DFT results

HSE06 gives a vacant O site near the interface of (001)-oriented monoclinic HfO2 on amorphous SiO2 (3.4 Å from interface 1 on the m-HfO2 side, 3-fold Hf-coordinated site) (remark: one site in one model; the defect moves or rebonds away from this site; this method missed its lab check) a (+2/0) charge transition level above the VBM of monoclinic HfO2 of 4.41 eV, a thermodynamic transition level (+2/0) below the monoclinic HfO2 CBM of 1.27 eV, a defect level (+2/0) above EV of a-SiO2 of 4.96 eV and a (+2/0) charge transition level below the CBM of amorphous SiO2 of 2.51 eV.